Computed values

| crystal | space group | theory | mean distance from Sn to its 3 nearest neighbours [Å] | mean distance from Ge to its 3 nearest neighbours [Å] |
|---|---|---|---|---|
| Si6C3Sn2Ge | Cm | PBE | 2.295 | 2.096 |